We ran hybrid DFT (HSE06) on Sn$_{4}$S$_{3}$Te (space group Amm2) (+1.6% biaxial strain in the (100) plane, other dimensions held) and found that its computed band gap is 0.24 eV.
We ran hybrid DFT (HSE06) on Cu$_{3}$Pt$_{2}$Co$_{2}$ (space group C2/m) (+1.5% biaxial strain in the (001) plane) and found that its computed band gap is 0.00 eV.
When NiOF$_{3}$ (space group C2/m) (-2.4% uniaxial strain along [010], other dimensions held) is calculated with LDA+U, the computed band gap is 0.00 eV.
We ran GW (G₀W₀@PBE) on mercuric bromide (space group Cmc2$_{1}$) and found that its computed band gap is 3.65 eV. Experimentally, it has a band gap of 3.5 eV (end member of Hg(Br,I)2 series).
We ran hybrid DFT (HSE06) on Al$_{4}$Au$_{3}$La$_{2}$Ge (space group P-4m2) and found that its computed band gap is 0.00 eV.
We ran PBEsol+D3 on SnGe$_{2}$C$_{4}$Si (space group I-4) and found that its computed band gap is 1.52 eV.
When tetragonal CaTiO3 (space group I4/mcm) is calculated with DFT (LDA), the computed band gap is 2.26 eV. In the lab, CaTiO3 (Pnma) shows a band gap of 3.6 eV (approximate).
We ran DFT (r2SCAN) on AuCu3-type Sn$_{3}$Gd (remark: not the ground state) and found that its computed band gap is 0.00 eV.
We ran hybrid DFT (HSE06) on H$_{2}$Ca$_{2}$O$_{3}$ (space group P-3m1) and found that its computed band gap is 5.50 eV.
When Ge$_{5}$S$_{3}$Te$_{2}$ (space group Immm) is calculated with DFT-PBEsol, the computed band gap is 0.00 eV.
We ran DFT-PBEsol on L12 Pt$_{3}$Ti (-2% uniaxial strain along [110]) and found that its computed band gap is 0.00 eV.
We ran PBEsol+DMFT on WV$_{2}$CrN$_{4}$ (space group P-6m2) (P-6m2 order with 18% unlike pairs) and found that its computed band gap is 0.00 eV.
When HgSn$_{2}$Pb$_{2}$S$_{5}$ (space group Cm) (Cm order with 62% unlike pairs) is calculated with hybrid DFT (HSE06), the computed band gap is 1.08 eV.
When La$_{2}$MgSiO$_{6}$ (space group R-3) is calculated with DFT-PBEsol, the computed band gap is 4.02 eV.
When TaSr$_{2}$NO$_{3}$ (space group Immm) (+3% biaxial strain in the (001) plane, other dimensions held) is calculated with hybrid DFT (HSE06), the computed band gap is 1.83 eV.
When Ga$_{3}$InTe$_{2}$Se$_{2}$ (space group Cm) (-2% uniaxial strain along [010]) is calculated with rev-vdW-DF2 (remark: doubtful: the gap is so narrow that the bands may be crossed or inverted), the computed band gap is 0.14 eV.
When AgCNSe (space group Pnnm) (on the lattice of AgCNS) is calculated with hybrid DFT (HSE06), the computed band gap is 3.10 eV.
We ran TM on Sn$_{3}$Si$_{5}$C$_{6}$Ge$_{2}$ (space group P3m1) (+1.6% biaxial strain in the (0001) plane, other dimensions held) and found that its computed band gap is 0.00 eV.
When Bi$_{2}$CaO$_{6}$ (space group P-31m) (+1% biaxial strain in the (10-10) plane) is calculated with hybrid DFT (HSE06) (remark: doubtful: two programs disagree under PBEsol), the computed band gap is 2.74 eV.
When FeY$_{2}$BiO$_{6}$ (space group R3) is calculated with evGW@r2SCAN (remark: not the ground state), the computed band gap is 3.90 eV.
We ran r2SCAN+rVV10 on ThSi2-type yttrium disilicide (space group I4$_{1}$/amd) (+1% biaxial strain in the (110) plane, other dimensions held) and found that its computed band gap is 0.00 eV. As measured, unstrained YSi2 (phase not stated) has a band gap of 0 eV (metallic, no gap).
When MnVO4 (space group Pmc21) is calculated with PBEsol+DMFT, the computed band gap is 0.00 eV.
We ran DD-r2SCANH on C$_{4}$H$_{12}$Al$_{2}$B$_{12}$Cl$_{12}$ (space group P2$_{1}$/c) (at 1 GPa) and found that its computed band gap is 5.95 eV.
We ran DFT (r2SCAN) on AlGa$_{2}$Te$_{4}$ (space group Fmm2) and found that its computed band gap is 0.00 eV.